{"compound": "Ga2STe2", "space_group": "Cc", "method": "r²SCAN", "hole effective mass m_h* harmonically averaged over directions [mₑ]": 0.462}
{"compound": "AlAsS3Se", "space_group": "P1", "method": "GGA-PBEsol", "remark": "doubtful", "hole effective mass m_h* harmonically averaged over directions [mₑ]": 0.929}
{"compound": "TiMnRhSi", "space_group": "F-43m", "method": "PBEsol+SOC", "hole effective mass m_h* harmonically averaged over directions [mₑ]": 0.324}
{"compound": "KAsTe2", "space_group": "R3m", "method": "TPSS", "hole effective mass m_h* harmonically averaged over directions [mₑ]": 0.759}
{"compound": "GaAlSrB2O7", "space_group": "R3", "method": "GGA-PBEsol", "remark": "doubtful", "hole effective mass m_h* harmonically averaged over directions [mₑ]": 6.272}
{"compound": "Li2CaI4", "space_group": "Cmmm", "method": "r2SCAN+D3(BJ)", "hole effective mass m_h* harmonically averaged over directions [mₑ]": 0.750}
{"compound": "VAlSr2O6", "space_group": "Fm-3m", "method": "HSE", "remark": "doubtful", "hole effective mass m_h* harmonically averaged over directions [mₑ]": 1.054}
{"compound": "SnPbSr2O6", "space_group": "P2_1/c", "method": "vdW-DF-C09", "hole effective mass m_h* harmonically averaged over directions [mₑ]": 2.181}